Calculated properties

Q: What does LAK ΔSCF on r2SCAN geometries give for a Ga atom (neighbours O at 1.79, 1.80, 1.89 and 1.93 Å; nearest metal In at 3.04 Å) in low-density a-InGaZnO4 (ρ = 5.53 g/cm³) (defect-free, quenched sample 5) (remark: not checked against measurements; a learned potential made the glass)?
A: The XPS chemical shift ΔE_b of the Ga 2p level relative to its mean in the defect-free film is 0.52 eV.

Q: What does r2SCAN + a Boltzmann size-effect model give for AlTi2C MAX phase [#194] ((10-11) top surface, current in that plane and perpendicular to [-12-10], single crystal with fully diffuse surfaces) (remark: not checked against measurements; its bulk resistivity comes from a calculation that missed its lab check)?
A: The electrical resistivity as a 5 nm thin film at 295 K is 71.8 μΩ·cm, the electrical resistivity as a 10 nm thin film at 295 K is 52.1 μΩ·cm and the electrical resistivity as a 20 nm thin film at 295 K is 41.6 μΩ·cm.

Q: What does r2SCAN+rVV10 give for benzene adsorbed on a free monolayer of MoS2 (coverage 0.72 per nm², intact)?
A: The Q_Bader(adsorbate), net is 0.04 e and the adsorption-induced vacuum level shift is -0.14 eV.

Q: What does B2GP-PLYP-D3(BJ)//ωB97X-D3(BJ) give for the polar dissociation of an isolated WHCl5 molecule to WCl5⁺ and H⁻ by electron impact (remark: not checked against measurements)?
A: The thermodynamic threshold energy at 0 K is 9.22 eV.

Task: estimate the transition-state theory on optB88-vdW//r2SCAN+rVV10 result for HfCl4 adsorbed on a full inhibitor layer of 1-hexyne (bound by BuCCH → C6H9* + ½ H2; 6.3 per nm²) on bare ruthenium(0001) (1.57 nm² cell) (remark: not checked against measurements; with estimated vibrations).
Answer: decadic logarithm of the molecular desorption rate constant in s⁻¹ at 150 °C 12.4

Task: estimate the DFT-HSE06 result for Sb on N's site in wurtzite GaN [P63mc] (charge +2, spin 1, about C1 symmetry, nucleus: Ga with 3 N at 1.91 Å and 1 Sb at 2.55 Å, 2.55 Å from the atom with the most spin) (remark: the ground state is unsure; the isotropic part lacks core polarization).
Answer: ⁶⁹Ga isotropic hyperfine coupling -89.9 MHz and b(⁶⁹Ga) (axial hf term, A∥ = a + 2b) 13.1 MHz

Q: What does HSE06 on r2SCAN geometries give for an O atom (bonded to 2 In, 1 Ga and 1 Zn; 3.92 Å from the defect) at interstitial H (charge +1; as a hydroxyl; nearest metals In at 2.5 Å, Zn at 2.7 Å, In at 2.8 Å, Ga at 2.9 Å and In at 3.1 Å) in amorphous In-Ga-Zn oxide (In:Ga:Zn = 2:1:2) (remark: such values missed their lab check; a learned potential made the glass; the sign means little, as η is near 1)?
A: The C_Q(¹⁷O) is 3.20 MHz.

Q: What does DFT-HSE06 give for the O-site F dopant in amorphous InGaZnO (In/Ga/Zn = 3/1/1) (mean over sites, Fermi level at the conduction band minimum, against ½F2 and ½O2) (remark: a learned potential made the glass; not checked against measurements; some sites trap no further electrons)?
A: The energy required to form the defect in charge state +1 is -1.31 eV.

Task: estimate the optB88-vdW//r2SCAN+rVV10 result for W(CO)6 adsorbed on a full inhibitor layer of aniline (bound by aniline + OH* → C6H6N* + H2O; 4.5 per nm²), less one molecule per cell, on amorphous Al2O3 with 7.2 OH per nm² (1.11 nm² cell) (remark: not checked against measurements; one patch of a glass that a learned potential made; the slab has a lower form).
Answer: non-dissociative adsorption energy (negative if bound) -0.63 eV

Q: What does harmonic transition-state theory on rev-vdW-DF2 give for the reaction WBr5* + SiCl3* → WBr4* + SiBrCl3* on Si-terminated tetragonal WSi2(112) (remark: this method missed its lab check on barriers; the surface itself rearranges; further bonds break past the saddle)?
A: The log10(k_rev/s⁻¹) at 300 °C, per site at unit coverages is 9.1.

Task: estimate the ωB97M-V/SMD//B3LYP-D4 result for the second transition state in the aqueous cleavage of the Si-Si bond of Si(OH)3-SiH2CH3 (a cluster model of carbon-doped silicon) by OH⁻ (3 further explicit waters, etchant at 1 mol/L, associative path; at this point: Si-Si breaks and H transfer).
Answer: Wiberg bond index (WBI) for the Si-Si bond to the departing group 0.38, q_IAO(central Si) 1.77 e and partial charge on the leaving silicon from intrinsic atomic orbital analysis 0.09 e

Q: What does DD-RSH-CAM give for interstitial lithium in α-quartz SiO2 [#154] (remark: a lower state may be missing; this method missed its lab check on levels)?
A: The zero-phonon transition energy for hole capture by the q = 0 defect is 9.74 eV, the relaxation energy E_rel (hole capture, initial charge 0) is 3.22 eV, the avg. phonon energy (h⁺ capture at q = 0) is 73 meV, the Huang–Rhys factor (lower bound) for hole capture in the 0 charge state is 44.4, the classical activation energy for non-radiative capture of a hole by the defect with charge 0 is 3.30 eV and the free-to-bound emission peak (radiative hole capture, initial q = 0) is 6.52 eV.

Task: estimate the DFT-r2SCAN result for Mg at the Al Σ3 (111)[1-10] symmetric tilt GB (fcc) (one solute atom per 0.83 nm²) (remark: only its sign was checked against measurements).
Answer: Rice-Wang change in work of separation per solute atom, solute at its most stable site on either fracture surface (negative if embrittling) -0.27 eV and change in work of separation per unit area (solute at its most stable site on either fracture surface) -0.05 J m⁻²

Q: What does PBEsol ΔSCF on r2SCAN+rVV10 geometries give for a surface Mo atom (bonded to H, O and 10 Mo, and to S of the adsorbate; 1.1 Å below the adsorbate-free surface's top heavy atom) beside reacted BuSH (split into C4H9S (on Mo) and H (on Mo)) on p(2×1)-O/Mo(110) (0.5 ML, threefold hollow) (coverage 0.89 per nm²) (remark: its lab check passed, but had no case like this; other products may be lower)?
A: The Mo 3d5/2 core-electron binding energy (CEBE) from E_F on a scale anchored to one measured line is 228.06 eV and the Mo 3d5/2 binding energy shift relative to the substrate peak is 0.16 eV.

Task: estimate the r2SCAN ΔSCF result for a Zn atom (neighbours O at 1.93, 2.02, 2.10, 2.10 and 2.21 Å; nearest metal Zn at 2.67 Å) in In-Ga-Zn oxide (amorphous, 2:2:1 metal atomic ratio) (defect-free, quenched sample 4) (remark: not checked against measurements; a learned potential made the glass).
Answer: XPS chemical shift ΔE_b of the Zn 2p level relative to its mean in the defect-free film -0.08 eV

Q: What does RPBE give for substitutional ruthenium on the nickel site in AlNi [#221] (remark: not checked against measurements)?
A: The ΔE_f relative to the most stable Ru site (Ni-rich limit set by E_f = 0 for a native defect) is 0.00 eV, the ΔE_f relative to the most stable Ru site (Al-rich limit set by E_f = 0 for a native defect) is 0.00 eV and the relative formation energy of Ru (most stable site = 0) at chemical potentials midway between the two limits is 0.00 eV.

Task: estimate the DFT (LDA) result for polar orthorhombic (Pca21) Hf0.5Zr0.5O2 with La on 3.12% of the cation sites, Al on 3.12% of the cation sites and compensating vacancies on 1.56% of the O sites (stress-free, one quasi-random Hf15Zr15LaAlO63 cell, single domain, axis 1 the long one and 3 along the polarization as counted from fluorite) (remark: not checked against measurements).
Answer: piezoelectric modulus d33 -4.3 pm/V, piezoelectric modulus d31 -0.5 pm/V, piezoelectric modulus d32 -3.1 pm/V, piezoelectric modulus d15 -1.7 pm/V, piezoelectric modulus d24 6.5 pm/V and film piezoelectric modulus d33,f under substrate clamping, along c -5.49 pm/V

Q: What does DFT-PBEsol give for the band of the bend of OH bonded to Hf and three Mg (the lower in wavenumber of 2 such; one mode per cell) at the reacting site after the step O-H* + HfCl4 → O-HfCl3* + HCl on hydroxylated MgO(111), with 13.1 bridging OH per nm² (0.9 nm² cell) (remark: such values missed their lab check in r2SCAN+rVV10; the product may have lower forms)?
A: The ω_harm is 795 cm-1.

Task: estimate the r2SCAN+rVV10 result for the reaction Mo(CO)6 → Mo(CO)5* + CO at a full inhibitor layer of butylamine (bound by BuNH2 → C4H11N*; 1.7 per nm²) on a-Si3N4 with an areal density of 4.3 per nm² for NH2 and 4.3 per nm² for NH (1.16 nm² cell) (remark: not checked against measurements; its edge-sharing tetrahedra may be unusually reactive; one patch of a glass that a learned potential made; the reference layer relaxed to a lower form; the slab has a lower form).
Answer: apparent activation energy relative to the separated reactants 0.47 eV, activation barrier from the adsorbed state 1.06 eV, ΔE_TS, inhibited minus uninhibited surface, each at its best site -0.07 eV, reaction energy with the products still adsorbed, referenced to the separated reactants -0.26 eV and reaction energy to the fully separated products, referenced to the separated reactants -0.01 eV

Task: estimate the r2SCAN+rVV10//rev-vdW-DF2 result for CH2CNC/Ni(111) (remark: the same calculation in rev-vdW-DF2 missed its lab check).
Answer: energy of formation from CH4(g), NH3(g) and H2(g) 5.31 eV

Task: estimate the scalar-relativistic ωB97M-V result for an isolated neutral He–B atom pair (lowest electronic state found, relative to the separate atoms) (remark: not checked against measurements).
Answer: interatomic potential energy U(r) at r = 0.05 Å 2222.9 eV, interatomic potential energy U(r) at r = 0.07 Å 1445.2 eV, interatomic potential energy U(r) at r = 0.1 Å 892.0 eV, interatomic potential energy U(r) at r = 0.125 Å 650.0 eV, interatomic potential energy U(r) at r = 0.15 Å 496.9 eV and interatomic potential energy U(r) at r = 0.2 Å 317.5 eV

Q: What does one-shot HSE06 on r2SCAN+rVV10 orbitals and geometries give for a vacuum-separated Hf0.5Zr0.5O2 (001) slab containing 6 cation layers and constructed from the monoclinic structure (space group P21/c) (Hf and Zr in alternate planes, with 3 H2O taken up on each face per 27 Å² cell) (remark: the same calculation in r2SCAN+rVV10 missed its lab check)?
A: The surface energy (mean of both faces, relative to the crystal and free H2O at 0 K) is -0.2 J m⁻² and the ΔE_ads per H2O vs. the bare slab (exothermic if negative) is -0.981 eV.

Task: estimate the r2SCAN+rVV10 result for ZrO2 in the monoclinic P21/c phase with cation-site fractions of 12.5% Gd and 6.25% Ti and a compensating O-site vacancy fraction of 3.12% (stress-free, one quasi-random Zr26Gd4Ti2O62 cell).
Answer: mean Bader net atomic charge on gadolinium 2.20 e, mean Bader net atomic charge on zirconium 2.67 e, mean Bader net atomic charge on titanium 2.32 e and mean Bader net atomic charge on oxygen -1.34 e

Q: What does DFT-r2SCAN give for Al migration by the vacancy mechanism in alpha-Ti [P63/mmc] (path: the lowest for long-range travel within one plane, on Ti's site, paired with a vacancy of Ti) (remark: a rival form or path lies close; the same calculation in PBEsol missed its lab check)?
A: The ΔV_m (> 0 if the migration barrier rises under compression) is 1.2 Å3, the strain derivative of the migration barrier for biaxial strain in the (001) plane (tensile positive) is -52 meV/%, the lower limit over orientations of the slope of hopping barrier versus tensile strain, uniaxial loading along [100] is -64 meV/% and the maximum strain derivative of the migration barrier over orientations, uniaxial stress along [100] (tensile strain positive) is 79 meV/%.